Q: What does r²SCAN give for AgAu6Ga in P4/mmm?
A: The unscreened Drude plasma energy is 7.54 eV, the smallest eigenvalue of the unscreened plasma frequency tensor is 7.37 eV, the plasmonic quality factor −ε1/ε2 at 633 nm is 2.0, the solar absorptance at zero transmittance is 24 %, the T_vis of a 10 nm film is 45 % and the width of the hyperbolic frequency range is 0.00 eV.

Q: What does r²SCAN give for Ba2ZnF8 in C2/m?
A: The electron DOS effective mass is 10 m0, the effective conduction band density of states (300 K) is 8.4e+20 per cm³, the separation between the lowest conduction band and the next one of the same spin is 0.53 eV, the hole mass is 9.6 m0, the density of states effective mass of holes is 13 m0 and the VB effective density of states at 300 K is 1.2e+21 per cm³.

Q: What does r²SCAN give for Sr3PtP4 in Immm?
A: The R(450 nm) is 32 %, the R(550 nm) is 34 %, the R(633 nm) is 37 % and the R(650 nm) is 36 %.

Task: estimate the r²SCAN result for Zr3TiSb2 in Immm.
Answer: density of states at the Fermi energy 0.35 per eV per atom

Q: What does r2SCAN+rVV10 give for barium thiosilicate (Ba2SiS4) in Pnma?
A: The bulk modulus of elasticity is 40.9 GPa.

Task: estimate the r²SCAN result for TiCoPdSn in I-4m2.
Answer: zz component of the Sn electric-field-gradient tensor in its principal axis system 9.41 ×10²¹ V/m² and asymmetry parameter η of the Sn EFG tensor 0.00

Q: What does r²SCAN give for TlTe2O6 in Fd-3m?
A: The density of states at the Fermi energy is 0.034 per eV per atom.

Task: estimate the r²SCAN result for Co5Ir2 in C2/m.
Answer: average Bader volume of Co 10.3 Å3 and average Bader volume of Ir 16.9 Å3